Calculated properties

1. BaSn$_{3}$S$_{6}$ [P2$_{1}$/m]: r2SCAN+rVV10 one-dimensional r.m.s. amplitude of vibration of barium atoms at 298 K 0.106 Å, one-dimensional r.m.s. amplitude of vibration of tin atoms at 298 K 0.117 Å, one-dimensional r.m.s. amplitude of vibration of sulfur atoms at 298 K 0.111 Å
2. Ge4Te3Se [R3m]: r2SCAN + spin-orbit coupling (remark: The undoped crystal's own electrons and holes change the coefficient by 10 μV/K or more up to 10¹⁹ per cm³ at 600 K and up to 10²⁰ at 900 K, and the second set's often at heavier doping and lower temperature too. Those values hang on the gap, and on giving electrons and holes the same relaxation time. r2SCAN usually makes a gap too narrow. HSE06 gives these bands a gap of 0.42 eV) intrinsic a-axis conductivity normalised by the relaxation time τ at 300 K 0.015 ×10¹⁸ per Ω m s, intrinsic a-axis conductivity normalised by the relaxation time τ at 600 K 0.64 ×10¹⁸ per Ω m s, intrinsic a-axis conductivity normalised by the relaxation time τ at 900 K 2.8 ×10¹⁸ per Ω m s, σ$_{cc}$/τ at zero doping and T = 300 K 0.019 ×10¹⁸ per Ω m s, σ$_{cc}$/τ at zero doping and T = 600 K 0.65 ×10¹⁸ per Ω m s, σ$_{cc}$/τ at zero doping and T = 900 K 2.5 ×10¹⁸ per Ω m s
3. Tm2Sn2O7 [Fd-3m]: r2SCAN vibrational Helmholtz free energy at 50 K 64 meV per atom, vibrational Helmholtz free energy at 100 K 62 meV per atom, vibrational Helmholtz free energy at 200 K 52 meV per atom, vibrational Helmholtz free energy at 298 K 34 meV per atom, vibrational Helmholtz free energy at 600 K -57 meV per atom, vibrational Helmholtz free energy at 1000 K -234 meV per atom
4. ZnGa2SiAs4 [I-42m]: r2SCAN ordinary refractive index 3.357, n$_{c}$ 3.375